{"formula": "single hydrogen atom at an oxygen vacancy site in amorphous In-Ga-Zn oxide, cation ratio In:Ga:Zn = 1:1:2", "case": "mean value over the sites", "xc": "DFT (r2SCAN)", "remark": "a learned potential made the glass; not checked against measurements", "minimum one-step migration barrier of H from a metal cation to a lattice oxygen, giving OH, in the +1 charge state [eV]": 1.16, "lowest single-jump barrier, M–H → M′–H, charge +1 [eV]": 1.72}